Computed values

| compound | space group | system | theory | result | observed |
|---|---|---|---|---|---|
| ScCsO$_2$ | P6$_3$/mmc, #194 | without spin polarization | DFT-PBE | density ρ 5.31 g/cc; cohesive energy (E$_{coh}$) 5.30 eV atom⁻¹ | - |
| Al$_3$Fe | P6$_3$/mmc, #194 | - | DFT-PBEsol | density ρ 4.08 g/cc; total density of states (TDOS) at E$_F$ 0.40 per eV per atom | Al3Fe (C2/m): density = 3.896 g/cm³ |
| SnRhCoTi | F$\bar{4}$3m, #216 | - | DFT-r2SCAN | density ρ 9.08 g/cc; cohesive energy (E$_{coh}$) 5.10 eV atom⁻¹; total density of states (TDOS) at E$_F$ 0.177 per eV per atom | - |
| TmLiS$_2$ | R$\bar{3}$m, #166 | - | DFT-PBE | density ρ 5.02 g/cc; decomposition energy (negative if stable) -57 meV per atom | - |
| Lu$_2$SmNdO$_6$ | P2$_1$/m, #11 | - | DFT-PBE | density ρ 8.53 g/cc | - |
| ZnIr$_2$La$_2$ | C2/c, #15 | - | DFT-r2SCAN | density ρ 10.89 g/cc; decomposition energy (negative if stable) -15 meV per atom; cohesive energy (E$_{coh}$) 5.45 eV atom⁻¹; total density of states (TDOS) at E$_F$ 0.38 per eV per atom | - |
| Cs2Ta(O2)F5 | P1 | - | r2SCAN+rVV10 | density ρ 5.28 g/cc; cohesive energy (E$_{coh}$) 5.00 eV atom⁻¹ | - |
| PaRbF$_6$ | Fm$\bar{3}$m, #225 | - | DFT-r2SCAN | density ρ 3.01 g/cc; decomposition energy (negative if stable) 31 meV per atom; cohesive energy (E$_{coh}$) 5.38 eV atom⁻¹ | - |
| Cs2O | Pnma | - | r2SCAN+rVV10 | density ρ 4.84 g/cc; decomposition energy (negative if stable) 36 meV per atom; cohesive energy (E$_{coh}$) 2.63 eV atom⁻¹ | Cs2O (R-3m): density = 4.65 g/cm³, cohesive energy = 179.6 kcal/mol (experimental atomization energy per formula unit) |
| BaRbBr$_3$ | Pnma, #62 | - | r2SCAN+rVV10 | density ρ 3.72 g/cc; cohesive energy (E$_{coh}$) 3.76 eV atom⁻¹ | - |
| SnAuLa | F$\bar{4}$3m, #216 | without spin polarization | DFT-PBE | density ρ 8.81 g/cc; cohesive energy (E$_{coh}$) 4.35 eV atom⁻¹ | - |
| Bi$_2$Eu$_3$S$_6$ | C2/m, #12 | - | r2SCAN+rVV10 | density ρ 5.90 g/cc; cohesive energy (E$_{coh}$) 4.34 eV atom⁻¹; total density of states (TDOS) at E$_F$ 0.14 per eV per atom | - |